DFT results

Task: estimate the r2SCAN result for Na$_2$PtSe$_2$ (Cmc2$_1$).
Answer: incompressibility 38 GPa

Task: estimate the r2SCAN result for the (010) surface of LaYPt2 (Amm2) (5.7 Å film).
Answer: workfunction 3.3 eV

Task: estimate the PET-OMAD-S (machine-learned potential) result for Cl substituting for S (Cl$_\text{S}$) (site 4 of 4) in Pt$_5$S$_4$Se$_3$Te$_3$ (P1) (1 out of 8) (remark: doubtful: it includes the strain energy of another functional's geometry).
Answer: ΔE$_{sub}$ 0.2 eV

Q: What does r2SCAN give for N$_5$Nb$_4$V (P-6m2)?
A: The length of lattice vector a is 2.918 Å and the lattice parameter c is 14.14 Å.

Task: estimate the PBEsol result for BiLaO$_4$(001) (C2/c) (4.1 Å slab).
Answer: IP 6.0 eV

Task: estimate the LDA result for Ni substituting for Co (Ni$_\text{Co}$) in Al$_4$CoRu$_3$ (P4/mmm) (1 out of 4).
Answer: electronic DOS in a window of about ±0.4 eV centered on the Fermi energy 0.686 states/eV per atom

Task: estimate the PBEsol result for a neutral vacancy on the Si sublattice (V$_\text{Si}$) in CaPd$_5$Si$_2$Y (P4/mmm) (cell size N$_{atoms}$ = 36).
Answer: electronic DOS in a window of about ±0.4 eV centered on the Fermi energy 0.458 states/eV per atom

Q: What does PBEsol give for Cd$_2$MgSe$_2$Te(11-20) (P3m1) (6.6 Å slab)?
A: The EA is 3.8 eV.